Simulation summary

| crystal | space group | functional | phonon energy below which half of the resistivity at 77 K lies [meV] |
|---|---|---|---|
| rhombohedral Zr<sub>3</sub>NbC<sub>2</sub>N<sub>2</sub> | #166 | DFT (r2SCAN) | 20 |